Computed values

The Be_Ge defect in ZrGeO4 (C2/c) (1/4 substitution) was studied in PBEsol (remark: doubtful: it relaxed to a cell whose proportions differ from the given one's by over 8%), where its calculated maximum gap around the Fermi energy equals 3.676 eV and its calculated energy of the lowest unoccupied state relative to the highest occupied state equals 0.000 eV.